## titanite-type CaGe2O5 in #15, [100]–[010] shear strain: +3.6%
r²SCAN results
mean electron mass: 0.35 electron masses

## orthorhombic CuCoPtPd in #47
EAM (force field) results
lowest optical phonon at the zone centre (negative if imaginary): 122.4 cm⁻¹

## tetragonal GeSe2 (germanium diselenide) in #122, -0.5% biaxial strain parallel to (110)
MVS results
theoretical smallest direct gap: 2.810 eV
measured: unstrained GeSe2 (P21/c): band gap = 2.5 eV (crystalline)

## rock-salt rubidium fluoride in #225, ε_[001] = +2%, uniaxial
PBEsol+D3(BJ) results
energy relative to the unstrained cell: 1.565 meV/atom
uniaxial stress, positive in tension: 1.217 GPa

## monoclinic Cd2HgMg2S4Se in #5, C2 ordering, 56% unlike pairs
PET-OMAD-S (machine-learned potential) results
energy relative to the Imm2 order: 3.005 meV/atom

## rhombohedral MgZn6S6Se in #160, under 1 GPa
SG4 results
theoretical smallest direct gap: 1.550 eV

## C12H4I4O2S4 in P-1, -0.5% biaxial strain in the (100) plane
r2SCAN+rVV10 results
longest distance from O to its first shell of neighbours: 1.239 Å
strain normal to the (100) plane: 0.435 %

## monoclinic Ir2Co2NiAl5 in #12
r²SCAN results
density of states within about 0.2 eV of the Fermi level: 0.229 states/eV per atom
spin polarisation near the Fermi level: 38.14 %
largest spin moment on one atom: 0.926 μB

## rhombohedral Sr2La2CoW2O12 in #166
PET-OMat-S (machine-learned potential) results
lowest optical phonon at the zone centre (negative if imaginary): -185.3 cm⁻¹

## trigonal PdAuSb2 in #164, under 1 GPa
r²SCAN results
lattice constant a: 4.272 Å
lattice constant c: 5.566 Å
density: 10.32 g/cm³
mean distance to the nearest neighbour: 2.768 Å
shortest distance from Sb to its first shell of neighbours: 2.762 Å
longest distance from Sb to its first shell of neighbours: 2.907 Å

## tetragonal Li2BaAsP in #107
SCAN+rVV10 results
hole mass (harmonic mean over directions): 0.467 m_e

## cubic WRu3 in #221
PBEsol+DMFT results
largest lasting moment of a d shell in the paramagnet: 0.124 μB
largest instantaneous moment of a d shell: 1.556 μB
mass enhancement of the quasiparticles: 1.171